Crystal & Space group & System & Theory & Remark & Result & lab value \\
\hline
Th$_{2}$TlC$_{2}$Te$_{2}$ & P2$_{1}$/c, monoclinic & - & r2SCAN+rVV10 & - & formation energy -0.83 eV/atom & - \\
potassium magnesium chloride & Pm$\bar{3}$m, cubic & - & a fit to the RPA's screening (on r2SCAN's bands) & - & inverse range of the screening 1.31 Å⁻¹ & - \\
KAcSbH(001) surface & P4/nmm, tetragonal & - & r2SCAN+rVV10 & - & surface energy 0.22 J/m2 & - \\
Mg$_{3}$Cu$_{5}$As$_{4}$ & Pm, monoclinic & - & PBE & - & density 5.74 g/cm³; energy above competing phases 22 meV/atom; cohesive energy 3.08 eV/atom; states at Fermi level 0.21 per eV per atom & - \\
HfZr2 & Cm & (31-3) surface & r²SCAN & - & surface energy 1.92 J/m2 & - \\
Cd$_{2}$Ge$_{5}$Se$_{12}$ & I$\bar{4}$, tetragonal & - & r2SCAN+rVV10 & - & density 4.92 g/cm³; energy above competing phases 10 meV/atom; cohesive energy 3.30 eV/atom & - \\
Sr$_{2}$NiMnO$_{6}$ & Fm$\bar{3}$m, cubic & - & r2SCAN+U & - & magnetic moment 0.30 μB/atom & - \\
CaRu$_{2}$As$_{2}$(001) surface & I4/mmm, tetragonal & - & r2SCAN+rVV10 & - & surface energy 0.94 J/m2 & - \\
sodium pentafluorotellurate(IV) & Cm, monoclinic & - & G₀W₀@r2SCAN & - & least direct gap by G0W0 from r2SCAN 9.56 eV; excess of the least direct gap over the band gap by G0W0 from r2SCAN 0.47 eV & - \\
LiMgHf$_{2}$Sn$_{2}$ & P$\bar{4}$m2, tetragonal & - & PBE & - & formation energy -0.26 eV/atom & - \\
Pr$_{2}$Ti$_{2}$O$_{5}$S$_{2}$ & I4/mmm, tetragonal & - & HSE06 & - & volume 15.7 Å³/atom & - \\
CsLaBe$_{4}$N$_{4}$ & P4/mcc, tetragonal & - & r2SCAN+rVV10 & - & magnetic moment 0.00 μB/atom & - \\
Ba–O center in Ga$_{17}$In$_{19}$N$_{36}$ (layer thickness 10 nm) & - & - & VASP (PBE+U) & - & level above the valence edge 0.6001 eV; log10 of the SRH lifetime -8.61 s; internal quantum efficiency at 1000 A/cm² 16.4 % & - \\
Ca5Si2N6 & C2/c & - & r²SCAN & - & calculated band gap 2.67 eV & - \\
Pb$_{3}$ZnTi$_{3}$Ge$_{2}$O$_{14}$ & P321, trigonal & - & r²SCAN & - & density 6.29 g/cm³; energy above competing phases 55 meV/atom; cohesive energy 5.34 eV/atom & - \\
GaAs, doped with 10^16.8 cm⁻³ Be, grown at 900 °C with anion share 0.5 & - & - & VASP (PBEsol) & in holes, at the solubility limit & log10 of the doping limit per cm³ 20.77 & - \\
wurtzite AlSb & P63mc & (10-10) surface & HSE06, with the vacuum from r2SCAN+rVV10 & - & ionisation energy by HSE06 5.11 eV; electron affinity by HSE06 3.47 eV & AlSb (cubic, F-43m): electron affinity 3.6 eV; AlSb (phase not stated): ionisation energy 5.22 eV (photothreshold) \\
PdTl$_{2}$ & I4/mcm, tetragonal & - & r2SCAN+rVV10 & - & formation energy -0.18 eV/atom & - \\
Be2PO3(BO3) & P21 & - & r²SCAN & - & calculated band gap 6.70 eV & - \\
ordered MgTe$_{0.25}$S$_{0.75}$ & P$\bar{6}$m2, hexagonal & - & the study of doping limits (r2SCAN+rVV10, against HSE06's band edges) & - & p-type doping limit above the valence-band top -0.84 eV; n-type doping limit below the conduction-band bottom 0.60 eV & - \\
solid solution of 50 mol% GaSb in GaAs, Zn-doped at a level of 10^18.17 cm⁻³, grown under hydrogen (10^−1 bar, 430 °C, anion share 0.6) and thermally annealed at 400 °C & - & - & VASP (PBEsol with hybrid band edges) & - & log10 of the holes per cm³ 18.17; acceptor level 0.0165 eV; log10 of the compensating charge per cm³ 12.17; supersaturation -0.440 eV & - \\
Cu$_{2}$Al$_{2}$SeS$_{3}$ & Pm, monoclinic & - & r2SCAN+rVV10 & - & density 3.91 g/cm³; energy above competing phases 24 meV/atom; cohesive energy 4.35 eV/atom & - \\
BaMgH$_{4}$ & Cmcm, orthorhombic & - & HSE06 & - & calculated least direct gap 3.54 eV & - \\
ordered BeTe$_{0.25}$Se$_{0.75}$(11$\bar{2}$0) surface & R3m, rhombohedral & against: water & r2SCAN+rVV10 & - & semilocal ionisation energy 5.06 eV; semilocal electron affinity 2.88 eV & - \\